Computed values

| Crystal | Symmetry | System | Functional | Remark | Energy relative to the I-42m order [meV/atom] |
|---|---|---|---|---|---|
| orthorhombic ordered Cd₀.₇₅Hg₀.₂₅Te | No. 25 | - | PBE0-1/3 | doubtful: it includes the strain energy of another functional's geometry | -0.307 |
| orthorhombic ordered Hg₀.₇₅Zn₀.₂₅Te | No. 25 | - | PBEsol | - | 2.899 |
| MgAgZn2Se4 | P1 | - | HSE06 | doubtful: it includes the strain energy of another functional's geometry | -10.74 |
| orthorhombic Ag₂HgSnTe₄ | No. 38 | - | SevenNet-0 (machine-learned potential) | - | 16.82 |
| orthorhombic Cd₄AsSe₂I | No. 39 | - | PBEsol | - | 2.907 |
| MgLi2SiS4 | Ama2 | - | WC | doubtful: it includes the strain energy of another functional's geometry | 186.8 |
| orthorhombic ordered Mg₀.₂₅Hg₀.₇₅Se | No. 25 | - | PBEsol | - | -2.392 |
| Na2InGaTe4 | Pmm2 | - | LDA | doubtful: it includes the strain energy of another functional's geometry | 4.067 |
| triclinic Ag₃BiO₄ | No. 1 | - | r2SCAN | doubtful: it includes the strain energy of another functional's geometry | -66.36 |
| orthorhombic Cu₂CdSiTe₄ | No. 39 | - | B3PW91 | doubtful: it includes the strain energy of another functional's geometry | 24.06 |
| monoclinic ordered In₀.₇₅Al₀.₂₅Sb | No. 7 | - | r2SCAN+rVV10 | doubtful: it includes the strain energy of another functional's geometry | 3.308 |
| orthorhombic YLu₃Cu₄C₄ | No. 25 | - | HSE06 | doubtful: it includes the strain energy of another functional's geometry | -0.033 |
| orthorhombic ordered Mg₀.₂₅Hg₀.₂₅Zn₀.₅Te | No. 39 | - | r2SCAN-L | doubtful: it includes the strain energy of another functional's geometry | -3.101 |
| monoclinic Ag₃BiSe₄ | No. 7 | - | HSE06 | doubtful: it includes the strain energy of another functional's geometry | 67.66 |
| orthorhombic Mg₂AuInS₄ | No. 38 | - | PBE0 | doubtful: it includes the strain energy of another functional's geometry | 58.64 |
| orthorhombic Ag₂CuSbSe₄ | No. 38 | - | PET-OMAD-S (machine-learned potential) | - | 14.51 |
| orthorhombic HfTi₂Pt₄Sb₄ | No. 39 | - | TPSS | doubtful: it includes the strain energy of another functional's geometry | -3.318 |
| monoclinic Cu₂HgGeTe₄ | No. 5 | - | LDA | doubtful: it includes the strain energy of another functional's geometry | 10.32 |
| Au2CdGeTe4 | Amm2 | - | vdW-DF2 | doubtful: it includes the strain energy of another functional's geometry | 24.50 |
| orthorhombic HfZr₂Pt₄Bi₄ | No. 39 | - | HSE06 | doubtful: it includes the strain energy of another functional's geometry | 3.148 |
| orthorhombic Be₂CuScTe₄ | No. 40 | - | WC | doubtful: it includes the strain energy of another functional's geometry | 9.164 |
| orthorhombic In₄SnSb₂Se | No. 40 | - | PBEsol | - | 15.29 |
| Ga4SnSb2Te | Fmm2 | Fmm2 order | mBEEF | doubtful: it includes the strain energy of another functional's geometry | 16.86 |
| orthorhombic ordered CuIn₀.₅Ga₀.₅Te₂ | No. 25 | - | PBEsol+D3(BJ) | doubtful: it includes the strain energy of another functional's geometry | 2.160 |
| Cu2CrSe4 | Ama2 | - | r2SCAN+rVV10 | doubtful: it includes the strain energy of another functional's geometry | 111.2 |
| orthorhombic MgGa₂SiAs₄ | No. 40 | - | SG4 | - | 42.89 |
| orthorhombic Cu₂CdHfSe₄ | No. 40 | - | HSE06 | doubtful: it includes the strain energy of another functional's geometry | 84.24 |
| orthorhombic BeHgGe₂As₄ | No. 40 | - | PBEsol | - | 5.064 |
| PbCd2HgSe4 | C2 | - | HSE06 | - | 1.823 |
| orthorhombic MgAg₂GeSe₄ | No. 39 | - | PBEsol | - | 61.93 |
| orthorhombic Zn₂CrS₄ | No. 39 | - | LDA | doubtful: it includes the strain energy of another functional's geometry | 74.82 |
| Cu3AsSe4 | Amm2 | - | HSE06 | doubtful: it includes the strain energy of another functional's geometry | 110.1 |